First-principles data

HSE06 run on CaTiN2 (I-42d) finished: theoretical smallest direct gap = 3.83 eV
r2SCAN run on tetragonal NaTlSe2 (I4_1/amd) finished: mean atomic volume = 25.9 Å³ per atom
a learned potential, quasi-harmonic to first order, on a structure that the potential relaxed and DFT didn't run on HoMgIn (P-62m) finished: MLIP-predicted CLTE at room temperature, averaged over the three axes = 13.8 ×10⁻⁶ K⁻¹, average coefficient of linear thermal expansion between 300 and 1000 K from a machine-learned interatomic potential = 14.3 ×10⁻⁶ K⁻¹, Grüneisen parameter γ at room temperature (MLIP) = 1.52, (∂P/∂T)_V at room temperature from a machine-learned interatomic potential = 2.45 MPa/K, linear thermal expansion coefficient along the a axis at room temperature from a machine-learning potential = 15.3 ×10⁻⁶ K⁻¹, b-axis CTE at room temperature (ML potential) = 15.3 ×10⁻⁶ K⁻¹
r2SCAN run on monoclinic CsGeF3 (P2_1/m) finished: mean atomic volume = 22.8 Å³ per atom